Calculated properties

| crystal | system | method | remark | solution energy (taking up bixbyite Lu2O3 and giving off monoclinic HfO2) [eV per Lu] | magnitude of the doping-induced change in the vacuum-level step [eV] |
|---|---|---|---|---|---|
| substrate-free HfO₂ film 6 cation layers thick, cut parallel to the (101) plane of the tetragonal P42/nmc crystal | indexed on a 3.6 × 3.6 × 5.2 Å cell, bare, doped with 2 Lu for Hf and 1 O vacancy per 45 Å² cell, dopants in the middle layers | r2SCAN on r2SCAN+rVV10 geometries | not checked against measurements; includes the doped film's leaving its phase | -0.510 | 0.23 |